Computed values

## clean tungsten (110) surface, reaction ZrCl4 → ZrCl3* + Cl* at a full inhibitor layer of (dimethylamino)trimethylsilane (bound by SiMe3(NMe2) → SiC5H14N* + ½ H2; 2.0 per nm²), less one molecule per cell,, in-plane cell area 1.48 nm²
optB88-vdW//r2SCAN+rVV10 results
remark: not checked against measurements
transition-state energy (relative to the separated reactants): -3.25 eV
activation barrier (from the adsorbed state): 0.36 eV
reaction energy (from the separated reactants to the adsorbed products): -3.25 eV

## SiO$_{2}$/GaN (polar faces), Ga atom (bonded to 1 H at 1.82 Å and 4 N at 1.97 to 2.02 Å; bonded to the added H; 5.8 Å into the GaN from the interface at the Ga face (0001) of GaN) at interstitial H (charge -1; 5.2 Å into the GaN from the interface at the Ga face (0001) of GaN) in a stack
HSE06 ΔSCF results
remark: atoms' shifts narrowly missed their lab check; one small model of the interface
core-level Ga 2p binding-energy shift (relative to the mean line inside the GaN without the defect): -0.69 eV

## isolated Li⁰–Mo⁰ atom pair, most stable electronic state found within the spin-unrestricted approach
scalar-relativistic r2SCAN results
expectation value of S² (0.35 Å apart): 3.75
expectation value of S² (0.4 Å apart): 3.75
expectation value of S² (0.45 Å apart): 3.75
expectation value of S² (0.5 Å apart): 3.75
expectation value of S² (0.6 Å apart): 0.76
expectation value of S² (0.7 Å apart): 0.76

## β-Si$_{3}$N$_{4}$, aluminum-on-silicon substitution adjacent to the nitrogen vacancy, charge -1, spin 1/2, on the N site with 3 Si at a mean 1.73 Å, about Cs symmetry, nucleus: N with 3 Si at 1.73 to 1.76 Å, 3.6 Å from the atom with the most spin, mean of 2 alike
DD-PBE0 on HSE06 geometries results
isotropic ¹⁴N hyperfine coupling a: 8.72 MHz
axial ¹⁴N hyperfine coupling b (A∥ = a + 2b): 0.81 MHz
quadrupole coupling eQVzz/h of ¹⁴N: -2.36 MHz
net spin on the atom (in its Voronoi cell): 0.015 electrons

## aqueous equilibrium [SbCl(OH)2] + Cl⁻ + H⁺ ⇌ [SbCl2(OH)(H2O)]
DLPNO-CCSD(T)/CBS//B3LYP-D4 plus ωB97M-V/SMD solvation with no outer waters and a literature proton hydration energy results
remark: not checked against measurements, and ωB97M-V/SMD's mean absolute error on binding constants is 8.1 log units
log10 of the equilibrium constant at 25 °C: 7.4

## the aqueous cleavage of the Ge-O bond of GeH2(GeH3)-OH (a cluster model of germanium) by H3PO4, 3 further explicit waters, etchant at 1 mol/L, associative path
r2SCAN-D4/SMD//B3LYP-D4 results
remark: this method missed its lab check; the change with temperature is unreliable
log10 of the Eyring rate per bond in s⁻¹ (80 °C, 1 mol/L of etchant): 4.8
log10 of the Eyring rate per bond in s⁻¹ (160 °C, 1 mol/L of etchant): 4.6

## gas-phase dissociative electron attachment e⁻ + GaCl2(dmae) → GaCl(dmae) + Cl⁻, dmae: 2-dimethylaminoethoxo
PBE0-D3(BJ)//ωB97X-D3(BJ) results
remark: not checked against measurements
thermochemical threshold energy at 0 K: 0.97 eV

## gas-phase reaction Ru(chd)(CO)3 → Ru(CO)3 + chd, chd: 1,3-cyclohexadiene
CCSD(T)//PBE0-D3(BJ) results
remark: not checked against measurements
bond dissociation enthalpy at 298 K: 283.1 kJ/mol